Computed values

Formula, Case, Theory, Remark, "Energy of the transition state less that on the clean surface, both relative to the gas [eV]"
reaction Ir(CH2CHCHCH2)(Cp)* → Ir(CH2CHCCH2)(Cp)* + H* on Ir(211) precovered with 7.7 NH per nm², surface cell area 1.82 nm², r²SCAN+rVV10//rev-vdW-DF2, "the same calculation in rev-vdW-DF2 missed its lab check on clean surfaces' barriers; the barrier may be too high, as the path starts above the reactants' lowest state; the clean surface was searched harder than the layer; it binds differently on the clean surface", 3.33
"loss of one Br atom from adsorbed MoO₂Br₂ to the Mo(110) surface, leaving MoO₂Br* and Br*, at a CO precoverage of 10.7 per nm²", surface cell area 1.12 nm², optB88-vdW//rev-vdW-DF2, the same calculation in rev-vdW-DF2 missed its lab check on clean surfaces' barriers; the saddle has no imaginary mode on a rigid slab, 4.54
reaction Ru(CH2CHCH2)2(cod)* → Ru(CH2CHCH2)(CH2CCH2)(cod)* + H* on Ru(0001) precovered with 10.1 H per nm², "1.59 nm² cell, cod: 1,5-cyclooctadiene", RPBE//rev-vdW-DF2, the search may have missed a lower arrangement of the layer; it binds differently on the clean surface, -0.13
reaction Si2H6* + Cl* → SiH3SiH2* + HCl* on Ru/Si-terminated CsCl-type RuSi(110) precovered with 7.2 Cl per nm², surface cell area 0.97 nm², rev-vdW-DF2, "this method missed its lab check on clean surfaces' barriers; the barrier may be far too high, as the path may not begin at the reactant's lowest pose; the layer rearranges into a higher form than its reference, and a lower one may exist; it binds differently on the clean surface", 2.08
reaction Rh(EtCp)(cod)* + O* → Rh(cyclo[CH2CH2CHCHCH2CHCHCH])(EtCp)* + OH* on Rh(111) precovered with 7.6 O per nm², "1.57 nm² cell, cod: 1,5-cyclooctadiene", optB88-vdW//rev-vdW-DF2, "the same calculation in rev-vdW-DF2 missed its lab check on clean surfaces' barriers; the layer has a lower arrangement that the search missed; the layer rearranges into a higher form than its reference, and a lower one may exist; the search may have missed a lower arrangement of the layer; it binds differently on the clean surface; the clean surface's cell may differ in width", 0.34
"Ta(CH₃)₃Cl₂(ads) → Ta(CH₃)₃Cl(ads) + Cl(ads) on Al-terminated Al₃Ta(110), CH₃-precovered at 7.2 nm⁻²", surface cell area 1.4 nm², optB88-vdW//rev-vdW-DF2, "the same calculation in rev-vdW-DF2 missed its lab check on clean surfaces' barriers; the layer has a lower arrangement that the search missed; only an estimate, as no saddle converged; it binds differently on the clean surface", 1.67
"Si₃H₈(ads) → SiH₃SiHSiH₃(ads) + H(ads) on Mo₃Si(110) (Si termination, F precoverage 14.8 nm⁻²)", surface cell area 1.35 nm², RPBE//rev-vdW-DF2, the surface itself rearranges; counts from the reactant's rearranged layer; may include a further rebuilding of the surface; it binds differently on the clean surface, 2.93
reaction Si3H8* + F* → SiH3SiH2SiH2* + HF* on Si-terminated IrSi(011) (axes b < a < c) precovered with 5.1 F per nm², surface cell area 1.57 nm², r²SCAN+rVV10//rev-vdW-DF2, "the same calculation in rev-vdW-DF2 missed its lab check on clean surfaces' barriers; the barrier may be too high, as the path starts above the reactants' lowest state; the layer rearranges into a higher form than its reference, and a lower one may exist; only an estimate, as no saddle converged; the clean surface's value is doubtful; further bonds break past the saddle", 0.35